Calculated properties

crystal; space group; system; theory; result
Mg4Se3S; Pm-3m; +1.2% shear strain between [001] and [110]; SevenNet-l3i5+D3(BJ) (machine-learned potential); "strain energy 0.356 meV per atom; shear stress 0.492 GPa"
ordered Si0.5Ge0.5; P6_3mc; biaxial ε∥ = -4.5%, (0001) plane; GFN1-xTB (tight binding); "strain energy 53.46 meV per atom; avg. in-plane stress (+ = tension) -8.707 GPa"